[r2SCAN meta-GGA] wurtzite GaN, complex formed by a vacancy on the Ga sublattice and H in an interstitial position, charge -2, Cs symmetry, local vibrational mode: the highest of 4, mainly a stretch of N-H: mode kinetic energy fraction on the defect H = 0.93, fraction of the mode's kinetic energy on one N atom 1.03 Å from the defect H atom = 0.07, polar angle θ of the displacement relative to c (defect H) = 71 deg
[RPBE on rescaled r²SCAN geometries] Al3Sc in Pm-3m, suspended (111)-oriented film, 1.89 nm in thickness,, 8-layer slab (remark: this method missed its lab check on elements' work functions): WF = 4.20 eV
[optB88-vdW//r²SCAN+rVV10] SiOCH model surface of methylated a-SiO2 (2.8 Si-CH3/nm², 1.4 OH/nm²), ethanethiol adsorbed, surface cell area 1.45 nm² (remark: not checked against measurements; one patch of a glass that a learned potential made; the slab may have a lower form): molecular adsorption energy, E(surface + molecule) − E(surface) − E(molecule) = -0.78 eV
[HSE06 hybrid DFT] polar orthorhombic (Pca21) HfO2 with La on 12.5% of the cation sites and compensating vacancies on 3.12% of the O sites, with the dopants clustered on neighbouring sites, stress-free, Hf28La4O62 cell (remark: not checked against measurements; the polar phase is strongly distorted): computed bandgap (counting any defect levels) = 5.76 eV